Computed values

Ga on W's site in amorphous W36Si14N50, mean over sites; r²SCAN (remark: not checked against measurements; a learned potential made the glass; the glass settled further at some sites; sites were chosen for an easy hop of the host's atom); barrier to jump into a neighbouring W vacancy 0.46 eV
germanium in place of an tungsten atom in amorphous W36Si14N50, averaged over sites; r²SCAN (remark: not checked against measurements; a learned potential made the glass; some hops end in hardly any well; the glass settled further at some sites; sites were chosen for an easy hop of the host's atom); barrier to jump into a neighbouring W vacancy 0.67 eV